{"formula": "ordered MgS₀.₈Te₀.₂", "sg": "I4̄m2", "case": "(100) face, film thickness 8.3 Å", "xc": "DFT-PBEsol", "conduction band minimum below the vacuum level [eV]": 3.29}
{"formula": "Sn3SeTe2", "sg": "P-3m1", "case": "(10-10) surface, 11.3 Å film", "xc": "DFT-HSE06", "remark": "doubtful: the step to a band edge, which was taken from another method's bands, may not hold here", "calculated smallest valence-to-conduction band gap at the same k-point [eV]": 0.335}
{"formula": "PtPdSi", "sg": "C2/m", "case": "(010) face, film thickness 3.9 Å", "xc": "DFT-r2SCAN", "calculated bandgap energy [eV]": 0.00}
{"formula": "CsInO₂", "sg": "P6₃/mmc", "case": "(112̄0) face, film thickness 5.1 Å", "xc": "MACE-MPA-0 (machine-learned potential)", "surface energy γ [J/m^2]": 0.40}